- CH2CCH2 on Si-terminated NiSi2(111) with 2.6 preadsorbed Si atoms per nm², A = 1.15 nm²: rev-vdW-DF2 (remark: the surface itself rearranges) shortest C–Si bond length between adsorbate and surface 1.89 angstrom, d_max(C-H) within the adsorbate 1.11 angstrom, maximum C-C bond length within the adsorbate 1.50 angstrom
- HCN adsorbed on Si-terminated Mo3Si(110) precovered with 11.8 N per nm², 1.35 nm² cell: rev-vdW-DF2 (remark: the surface itself rearranges; the layer rearranges into a higher form than its reference, and a lower one may exist; the layer has a lower arrangement that the search missed; may include a further rebuilding of the surface) shortest C–Si bond length between adsorbate and surface 1.82 angstrom, shortest C–Mo bond length between adsorbate and surface 2.20 angstrom, shortest N–Mo bond length between adsorbate and surface 2.01 angstrom, d_C–H of the adsorbed species 1.10 angstrom, d_C–N of the adsorbed species 1.41 angstrom
- CH3 on C6H6-covered C54 TiSi2(111) (Si-terminated, initially 1.7 C6H6/nm²), A = 1.82 nm²: rev-vdW-DF2 shortest C–Si bond length between adsorbate and surface 1.92 angstrom, d_max(C-H) within the adsorbate 1.12 angstrom
- CHCCH on Ni/Si-terminated NiSi(111) in the presence of preadsorbed oxygen (13.0 × 10¹⁴ atoms/cm²), A = 1.16 nm²: rev-vdW-DF2 (remark: the surface itself rearranges; the layer rearranges into a lower form than its reference; the layer has a lower arrangement that the search missed; may include a further rebuilding of the surface) shortest C–Si bond length between adsorbate and surface 1.84 angstrom, shortest C–Ni bond length between adsorbate and surface 2.10 angstrom, d_max(C-H) within the adsorbate 1.11 angstrom, maximum C-C bond length within the adsorbate 1.49 angstrom
- CH2C(C)NH2 on Co/Si-terminated CoSi2(110): rev-vdW-DF2 shortest C–Si bond length between adsorbate and surface 1.89 angstrom, shortest C–Co bond length between adsorbate and surface 2.24 angstrom, shortest H–Co bond length between adsorbate and surface 1.81 angstrom, shortest N–Si bond length between adsorbate and surface 2.10 angstrom, maximum C-C bond length within the adsorbate 1.48 angstrom, d_max(C-H) within the adsorbate 1.15 angstrom